DFT results

hexagonal GaPtTi in No. 194; r²SCAN; unsigned on-site spin magnetic moment (Ti, w/ SOC): 0.42 μB
Rb2NaAmBr6 in Fm-3m; r2SCAN+rVV10; unsigned on-site spin magnetic moment (Am, w/ SOC): 5.62 μB; spin contribution to the total magnetic moment with SOC: 5.84 μB per formula unit
HfCrP in Pnma; r²SCAN; unsigned on-site spin magnetic moment (Cr, w/ SOC): 2.40 μB
triclinic CuF6Pb in No. 2; r²SCAN; unsigned on-site spin magnetic moment (Cu, w/ SOC): 0.79 μB; spin contribution to the total magnetic moment with SOC: 1.00 μB per formula unit
rhombohedral Ca2Ir3Np in No. 166; r²SCAN; unsigned on-site spin magnetic moment (Np, w/ SOC): 2.40 μB; spin contribution to the total magnetic moment with SOC: 2.70 μB per formula unit
monoclinic MnN6Na3Np2 in No. 12; r²SCAN; unsigned on-site spin magnetic moment (Mn, w/ SOC): 3.32 μB; unsigned on-site spin magnetic moment (Np, w/ SOC): 0.98 μB
monoclinic IrLi2O4 in No. 12; r²SCAN; unsigned on-site spin magnetic moment (Ir, w/ SOC): 0.34 μB
orthorhombic CrV2W5 in No. 55; r²SCAN; unsigned on-site spin magnetic moment (V, w/ SOC): 0.32 μB; unsigned on-site spin magnetic moment (Cr, w/ SOC): 0.75 μB
rhombohedral Br6EuSn2 in No. 166; r2SCAN+rVV10; unsigned on-site spin magnetic moment (Eu, w/ SOC): 6.84 μB; spin contribution to the total magnetic moment with SOC: 6.95 μB per formula unit
monoclinic CrO6PbTe in No. 5; r²SCAN; unsigned on-site spin magnetic moment (Cr, w/ SOC): 1.65 μB
monoclinic CrKSnTe3 in No. 11; r2SCAN+rVV10; unsigned on-site spin magnetic moment (Cr, w/ SOC): 3.23 μB; unsigned on-site spin magnetic moment (Te, w/ SOC): 0.10 μB
monoclinic Au2CrPd8 in No. 12; r²SCAN; unsigned on-site spin magnetic moment (Cr, w/ SOC): 3.21 μB; unsigned on-site spin magnetic moment (Pd, w/ SOC): 0.12 μB; spin contribution to the total magnetic moment with SOC: 2.56 μB per formula unit
tetragonal CaFeGe2Ir in No. 119; r²SCAN; unsigned on-site spin magnetic moment (Fe, w/ SOC): 2.66 μB
tetragonal Ba2InO6Pu in No. 87; r2SCAN+U; unsigned on-site spin magnetic moment (Pu, w/ SOC): 2.57 μB
U2Ta6O19 in Cmcm; r2SCAN+U; unsigned on-site spin magnetic moment (U, w/ SOC): 1.57 μB; spin contribution to the total magnetic moment with SOC: 3.78 μB per formula unit
rhombohedral EuLaTe2 in No. 166; r2SCAN+rVV10; unsigned on-site spin magnetic moment (Eu, w/ SOC): 6.85 μB